| crystal | symmetry | system | theory | result |
|---|---|---|---|---|
| β-silver aluminate | - | at 8 GPa | r2SCAN+D3(BJ) | relative enthalpy ΔH vs. the I4mm polymorph -794.4 meV/atom |
| TlAlH4 | I4/mcm | - | DFT (PBE) | E_f 0.13 eV/atom |
| Sm3Ni2Cd | Fd-3m | - | DFT (PBE) | cell volume per atom 22.8 Å³ per atom |
| ordered InP0.5As0.5 | P3m1 | P3m1 order with 12% unlike pairs | PET-OMat-S (machine-learned potential) | cell volume per atom 28.0 Å³ per atom |